According to optB88-vdW//rev-vdW-DF2, the reaction CH2C(C)CH* → CH2CC* + CH* on Ru(0001) precovered with 3.9 CN per nm² (1.02 nm² cell) (remark: not checked against measurements; the layer rearranges into a higher form than its reference, and a lower one may exist) has a ΔrE for separately adsorbed species of -0.31 eV.
At the r²SCAN+rVV10//rev-vdW-DF2 level, the reaction Al(CH3)F* → Al(CH3)* + F* on Mo(321) (remark: this method puts whole depositions too far uphill) shows a ΔrE for separately adsorbed species of -0.42 eV.